First-principles data

Within hybrid DFT (HSE06), Ru2MoNiAl4 in P4mm is found to have a cell volume per atom of 13.3 Å3/atom.

Within DFT (r2SCAN), RbKTiCl6 in I-4 is found to have an E_form of -2.10 eV atom⁻¹.

C5H11NO2 in P21/c (at 4 gigapascals) was studied in rVV10 (remark: doubtful: two programs disagree under rVV10), where its average electron effective mass equals 4.14 m0.

LiS in P63/mmc (biaxially strained by +4.5% in the (0001) plane) was studied in DFT-PBEsol, where its cell volume per atom equals 17.2 Å3/atom.